Calculated properties

(CH3)3CNH2* → (CH3)3CNH* + H* on Mo(110) precovered with 2.7 CH2CHCH2/nm², 1.12 nm² cell; harmonic transition-state theory on RPBE//rev-vdW-DF2 (remark: the barrier may be too high, as the path starts above the reactants' lowest state; any barrier to entering the layer is left out; may be too fast, as any rise to the separated fragments isn't counted); log10(sr) at 300 °C, with sr the reactive sticking coefficient without blocking by the layer -14.9
RuO4* → RuO3* + O* on Ru(0001) precovered with 5.9 CH3/nm², 1.02 nm² cell; harmonic transition-state theory on RPBE//rev-vdW-DF2 (remark: any barrier to entering the layer is left out; may be too fast, as any rise to the separated fragments isn't counted); log10(sr) at 300 °C, with sr the reactive sticking coefficient without blocking by the layer 0.0
CH3CH2OH* → CH3CHOH* + H* on Rh(111) precovered with 3.0 PF3/nm², 1.01 nm² cell; harmonic transition-state theory on RPBE//rev-vdW-DF2 (remark: any barrier to entering the layer is left out); log10(sr) at 300 °C, with sr the reactive sticking coefficient without blocking by the layer -11.1
splitting of surface-bound CH3CH2I into surface-bound C2H5 and I on the iridium (111) surface already carrying 1.9 ethylcyclopentadienyl ligands per square nanometer, 1.61 nm² cell; harmonic transition-state theory on RPBE//rev-vdW-DF2 (remark: any barrier to entering the layer is left out; further bonds break past the saddle); log10(sr) at 300 °C, with sr the reactive sticking coefficient without blocking by the layer -7.6